First-principles data

DFT (r2SCAN) gives Nb$_{4}$P$_{4}$SeS$_{3}$ (No. 5) (remark: doubtful: it includes the strain energy of another functional's geometry) an alloy formation enthalpy from the Immm parent compounds NbPSe and NbPS of 6.230 meV per atom.